## Zn3SnSe2Te2 (space group P4/mmm)
PBEsol results
computed E_gap: 0.00 eV

## trigonal Sn7Ge4C (space group P3m1)
MS2 results
density of states within about 0.4 eV of the Fermi energy: 0.190 states/eV per atom

## monoclinic Co2Ni3Pt3Al4 intermetallic (space group Pm), at 15 GPa
PBEsol results
density of states within about 0.4 eV of the Fermi energy: 0.757 states/eV per atom
degree of spin polarisation around EF: -13.82 %
highest spin moment of any atom: 0.663 μ_B

## tetragonal Nb2Co2GaP (niobium cobalt gallium phosphide) (space group I-42d)
r2SCAN results
atomic volume: 14.6 Å^3/atom

## CuNi (space group Pmma), on the lattice of CuPt
r2SCAN+SOC results
density of states within about 0.2 eV of the Fermi energy: 0.983 states/eV per atom
highest spin moment of any atom: 0.601 μ_B
magnitude of the largest atomic orbital magnetic moment: 0.056 μ_B

## tetragonal TaNbRh6 intermetallic (space group P4/mmm), -4.5% biaxial strain in the (001) plane
HSE12 results
density of states within about 0.2 eV of the Fermi energy: 0.251 states/eV per atom

## trigonal In4NP2As (space group P3m1)
PBEsol results
atomic volume: 23.4 Å^3/atom

## rhombohedral Co6Al intermetallic (space group R-3), at 3 GPa
PBEsol results
computed E_gap: 0.00 eV

## CdSe (space group I-43m), on the lattice of HgSe
evGW0@r2SCAN results
photon energy at which the absorption coefficient reaches 10 μm⁻¹: 2.977 eV
R at 589 nm: 18.84 %
589 nm refractive index: 2.533
extinction coefficient at 589 nm: 0.059
193 nm refractive index: 1.808
extinction coefficient at 193 nm: 1.739
measured: unstrained CdSe (P63mc): refractive index 2.5 (300 K)

## monoclinic Bi7SbSe12 (space group Pm), on the lattice of Bi7SbS12
r2SCAN+D3(BJ) results
average nearest-neighbour interatomic distance: 2.764 angstrom
mean radius of the first coordination shell around the selenium site: 2.870 angstrom

## ZrPtGe (space group Pnma), +1% biaxial strain in the (001) plane
r2SCAN results
density of states within about 0.4 eV of the Fermi energy: 0.252 states/eV per atom
elastic strain energy: 3.089 meV/atom
average of the two in-plane principal stresses (tension taken as positive): 2.972 GPa

## hexagonal AlSn intermetallic (space group P-6m2)
MS-PBEl results
atomic volume: 22.1 Å^3/atom